Computed values

r2SCAN+rVV10 run on PbSb4S7 (space group P21/m) finished: average net Bader charge per Pb atom = 1.08 e, average net Bader charge per Sb atom = 1.27 e, average net Bader charge per S atom = -0.88 e
r²SCAN run on GaZr4Ge (space group P4/mcc, #124) finished: average net Bader charge per Zr atom = 0.78 e, average net Bader charge per Ga atom = -1.54 e, average net Bader charge per Ge atom = -1.60 e
r2SCAN+rVV10 run on hexagonal close-packed Xe finished: average net Bader charge per Xe atom = 0.00 e
r²SCAN run on Nb2Ta2BaO6 (space group P4/mmm, #123) finished: average net Bader charge per Ba atom = 1.60 e, average net Bader charge per Ta atom = 1.99 e, average net Bader charge per Nb atom = 1.22 e, average net Bader charge per O atom = -1.34 e